Computed values

Calculations on hexagonal Y166 [P6/mmm, no. 191] with DFT-PBEsol (remark: doubtful: the average over energy may be far from the value at the Fermi level itself, and can even change the other way) yield a density of states within about 0.4 eV of the Fermi level of 0.562 states/eV per atom and a spin polarisation near the Fermi level of -10.27 %.